First-principles data

We ran DFT (r2SCAN) on a Zr dopant on a Hf site (Zr_Hf) (14-fold site) in NiHf4Ge4 in C2/m, No. 12 (1/12 substitution) and found that its substitutional energy is -0.31 eV. When a C dopant on a N site (C_N) in manganese(II) nitride (Mn3N2) in P4/mmm, No. 123 (1/16 substitution) is calculated with PET-OMat-S (machine-learned potential), the substitutional energy is 0.91 eV. We ran DFT-PBEsol on a Mo dopant on a Ti site (Mo_Ti) in perovskite TiYO3 (1/8 substitution) (remark: doubtful: the cell isn't fully relaxed) and found that its substitutional energy is 3.74 eV. We ran r2SCAN+D3(BJ) on a P dopant on a N site (P_N) (site 2 of 3) in Nb3CN2 in P-6m2, No. 187 (1/16 substitution) and found that its substitutional energy is 2.82 eV.